First-principles data

formula & space group & method & remark & result \\
\hline
Ti$_3$CrCo$_4$Si$_4$ & Pm & GGA-PBEsol & - & magnetic moment 0.09 μB/atom \\
MoCuAsS & R3m & r2SCAN+rVV10 & - & calculated least direct gap 1.17 eV \\
FeRu$_2$B & P$\bar{6}$m2 & r²SCAN & - & density 9.59 g/cm³; cohesive energy 5.92 eV/atom; states at Fermi level 0.53 per eV per atom \\
Nb$_9$PdAs$_7$ (10$\bar{1}$0) & P$\bar{6}$ & r²SCAN & - & surface energy 1.71 J/m2 \\
KTiS$_2$ & R$\bar{3}$m & HSE & - & formation energy -1.56 eV/atom \\
AlSi$_5$B$_{23}$ (110) & Cm & r2SCAN+rVV10 & may be polar & surface energy 2.57 J/m2 \\
SrIr$_2$As$_2$ & I4/mmm & r²SCAN & - & volume 20.2 Å³/atom \\
ordered Ba$_{0.4}$Ca$_{0.6}$O & C2/m & r²SCAN & - & calculated least direct gap 3.41 eV \\